C3Ge12Si (space group R3m)
functional: GFN1-xTB (tight binding)
V/N: 20 Å3/atom

ordered Mg0.25Zn0.75Co (space group P4/mmm)
functional: PBEsol
remark: doubtful: it relaxed to a cell whose proportions differ from the given one's by over 8%
V/N: 12 Å3/atom

Cd4PbSe5 (space group Imm2), uniaxial [001] strain of -4.5%
functional: r2SCAN
strain energy: 2.930 meV atom⁻¹
uniaxial stress (+ tensile, − compressive): -0.567 GPa

ScLaOS2 (space group P4/nmm)
functional: PBEsol
formation enthalpy: -2.5 eV/atom

KAlSe2 (space group I4/mcm), -1.2% biaxial strain in the (001) plane
functional: B3LYP
theoretical bandgap energy: 4.4 eV

Al2TaNbO8 (space group P2)
functional: r2SCAN
remark: doubtful
directional harmonic mean hole mass ⟨1/mh*⟩⁻¹: 1.561 mₑ

B3 beryllium telluride, +6.75% shear deformation between [110] and [001]
functional: mTASK
theoretical minimum direct energy gap: 4.204 eV
experimental value: unstrained BeTe (F-43m): smallest direct gap 4.2 eV

FeMoV6 (space group P4/mmm), (001) in-plane biaxial strain of +1.6%
functional: PBEsol
V/N: 13 Å3/atom

ordered Sn0.5Ge0.5O2 (space group Cmmm), (100) in-plane biaxial strain of +2.4%
functional: LDA
theoretical minimum direct energy gap: 0.570 eV

SnCdPb2Te4 (space group R3m)
functional: TASK
directional harmonic mean hole mass ⟨1/mh*⟩⁻¹: 0.281 mₑ

Cs2CdPbO4 (space group P1)
functional: r2SCAN
total-energy difference E − E(ordered P2/m): 8.283 meV atom⁻¹

PtS (platinum(II) sulfide) (space group P4_2/m), +0.75% shear deformation between [100] and [001]
functional: HSE06
theoretical bandgap energy: 1.3 eV
experimental value: unstrained PtS (tetragonal, B17, P42/mmc): optical gap 0.8 eV (polycrystal)